PBE0 gives SrBrF5 in P21/m a theoretical E<sub>g</sub>^dir of 6.24 eV, a theoretical band-gap energy (incl. SOC) of 6.14 eV, a D<sub>calc</sub> of 3.18 g/cc and a signed distance to the hull of all other phases (positive above) of 24 meV/atom.

HSE06+D3 predicts that monoclinic Ag2 Cd1 Si1 Te4 in Pc, monoclinic has a theoretical E<sub>g</sub>^dir of 1.70 eV, a theoretical band-gap energy (incl. SOC) of 1.46 eV, a D<sub>calc</sub> of 6.02 g/cc and a signed distance to the hull of all other phases (positive above) of 7 meV/atom.

HSE06 gives trigonal Ge2 O6 Pd1 in P-31m, trigonal a theoretical E<sub>g</sub>^dir of 2.04 eV, a D<sub>calc</sub> of 6.74 g/cc and a signed distance to the hull of all other phases (positive above) of 145 meV/atom.

HSE06 predicts that rhombohedral B2 Hf1 Mg1 O6 in R-3, rhombohedral has a theoretical E<sub>g</sub>^dir of 6.95 eV.

HSE06 gives rhombohedral In1 N2 Sc1 in R-3m, rhombohedral a theoretical E<sub>g</sub>^dir of 3.75 eV and a theoretical band-gap energy (incl. SOC) of 3.07 eV.

r2SCAN gives hexagonal Li1 S4 Se3 Sm3 Sn1 in P6<sub>3</sub>, hexagonal (remark: 4f levels left out) a theoretical E<sub>g</sub>^dir of 2.22 eV.

HSE06 gives MgNiO2 in R-3m a theoretical E<sub>g</sub>^dir of 5.25 eV.

HSE06 gives CdSb-type ZnAs a theoretical E<sub>g</sub>^dir of 1.39 eV.

r2SCAN predicts that ZnAlON in P3m1 has a theoretical E<sub>g</sub>^dir of 2.84 eV.

r2SCAN gives rhombohedral Nb1 Se1 in R-3m, rhombohedral a theoretical E<sub>g</sub>^dir of 0.44 eV.

r²SCANh predicts that orthorhombic O6 Sc2 W1 in Pbcn, orthorhombic has a theoretical E<sub>g</sub>^dir of 4.21 eV and a D<sub>calc</sub> of 5.95 g/cc.

HSE06 gives monoclinic As1 Ge1 In2 Mg1 P3 in Cm, monoclinic a theoretical E<sub>g</sub>^dir of 1.77 eV and a D<sub>calc</sub> of 4.20 g/cc.